Simulation summary

compound; symmetry; system; functional; result
FeSN; Pmn2₁, #31; -; PBEsol; volume 9.9 Å^3/atom
ordered ZnS₀.₅Se₀.₂₅Te₀.₂₅; Pmm2, #25; neutral point defect V_{S}, 32-atom cell; HSE06; "calculated max. energy gap near EF 2.008 eV; calculated energy separation between the highest filled and lowest empty states 2.008 eV"
MoPt2-type WPt₂; -; point defect Bi_{W}, 1 in 9; PBEsol; density of states within about 0.4 eV of the Fermi energy 0.529 states/eV per atom
BeZn3Se4; P-43m; -; HSE06; "lattice parameter a 5.562 angstrom; ρ_calc 5.029 g/cc; average nearest-neighbor distance 2.340 angstrom; average distance d_avg from Se to the 4 nearest atoms 2.411 angstrom"
Ti5PtZn2; C2/m; -; r2SCAN; density of states within about 0.4 eV of the Fermi energy 1.093 states/eV per atom
GdFe₂B₂; I4/mmm, #139; neutral point defect V_{Fe}, 25-atom cell, from the pure elements; PET-OMat-S (machine-learned potential); formation enthalpy 2.70 eV
SnGe5; P3m1; neutral Ge vacancy (site 2 of 10), 48-atom cell, Sn-rich; MACE-MPA-0 (machine-learned potential); formation enthalpy 2.00 eV
WVS2Se2; P3m1; neutral Se vacancy (site 2 of 4), 36-atom cell; rVV10; "density of states within about 0.4 eV of the Fermi energy 0.288 states/eV per atom; spin polarization near the Fermi level -33.19 %; cell spin magnetic moment 5.243 μ_B; largest local spin magnetic moment μ_spin 0.845 μ_B"